First-principles data

formula, symmetry, functional, remark, formation energy [eV/atom]
Tl3NbO4, Imm2, GAM, doubtful: it includes the strain energy of another functional's geometry, -1.46
NbW, Pmm2, PET-OMAD-S (machine-learned potential), -, 0.09